According to optB88-vdW, WS₂ [#194] (2H polytype, [0001] uniaxial tension, all other stress components zero) has a σ_true at 11% tensile strain of 1.87 GPa, a σ_true at 12.5% tensile strain of 1.85 GPa and a σ_true at 15% tensile strain of 1.80 GPa. According to ωB97M-V//ωB97X-D3(BJ), the gas-phase protolysis SiH(N(CH3)2)3 + N2H4 → Si(N(CH3)2)3(NHNH2) + H2 (remark: this method missed its lab check on activation energies) has an activation enthalpy ΔH‡ at 298 K for the singlet pathway from isolated reactants of 143.0 kJ mol⁻¹.